Calculated properties

r2SCAN+rVV10 run on Ir(111), with a quarter layer of O in fcc hollows (2×2), surface Ir atom (bonded to H and 9 Ir, and to C of the adsorbate; 1.2 Å below the adsorbate-free surface's top heavy atom) beside intact adsorbed CH2, coverage 0.98 per nm² (remark: partly dissociated, with a bond stretched by over 18%; at best metastable, as a reacted form is lower) finished: d_Ir-H = 1.74 Å, minimum bond distance r_min(Ir–Ir) = 2.69 Å, length of the longest iridium–iridium bond = 2.76 Å, Ir–C bond length to the adsorbate = 2.18 Å